First-principles data

1. ZrAu2 in I4/mmm, (100) surface, 8.9 Å film: BEEF-vdW (remark: doubtful: it includes the strain energy of another functional's geometry) surface energy per unit area 1.74 J m⁻²